Computed values

Compound & Symmetry & System & Theory & Remark & Result \\
\hline
BaAl$_2$TiO$_6$ & P4/mmm & - & SevenNet-0 (machine-learned potential) & - & elastic modulus C$_{11}$ 262.1 GPa; elastic modulus C$_{12}$ 202.9 GPa; elastic modulus C$_{13}$ 114.2 GPa; elastic modulus C$_{33}$ 278.6 GPa; elastic modulus C$_{44}$ -1251 GPa \\
SrAu$_2$S$_2$ & P$\bar{3}$m1 & - & PET-OMAD-S (machine-learned potential) & doubtful: the cell is unstable against strain in DFT & elastic modulus C$_{11}$ 135.3 GPa; elastic modulus C$_{12}$ 78.46 GPa; elastic modulus C$_{13}$ 26.17 GPa; elastic modulus C$_{33}$ 42.61 GPa; elastic modulus C$_{44}$ -18.61 GPa \\
CBrN & R3m & on the lattice of CIN & SevenNet-0+D3(BJ) (machine-learned potential) & - & elastic modulus C$_{11}$ 2.40 GPa; elastic modulus C$_{12}$ 1.25 GPa; elastic modulus C$_{13}$ -0.09 GPa; elastic modulus C$_{33}$ 57.22 GPa; elastic modulus C$_{44}$ 0.95 GPa \\
NiCl3 & R-3 & - & r2SCAN+rVV10 & - & elastic modulus C$_{11}$ 44.11 GPa; elastic modulus C$_{12}$ 54.28 GPa; elastic modulus C$_{13}$ 8.98 GPa; elastic modulus C$_{33}$ 29.71 GPa; elastic modulus C$_{44}$ -0.34 GPa; largest atomic spin magnetic moment 0.941 μB \\